First-principles data

r²SCAN+D4 predicts that Y2OS2 (No. 14) has a bulk modulus of 99 GPa. r²SCAN gives Zr2RuRh (No. 225) a bulk modulus of 184 GPa. r²SCAN predicts that Tm3Ni6Si2 (No. 229) has a bulk modulus of 137 GPa. r²SCAN predicts that SrIr2Ga3 (No. 191) has a bulk modulus of 121 GPa. r²SCAN predicts that LaV47N24 (No. 8) has a bulk modulus of 271 GPa. r²SCAN+rVV10 gives CuC3N3H4Cl (No. 2) a bulk modulus of 25 GPa. r²SCAN gives Mn8Si2B3 (No. 59) a bulk modulus of 153 GPa. r²SCAN gives Sr(N3)Cl (No. 11) a bulk modulus of 46 GPa.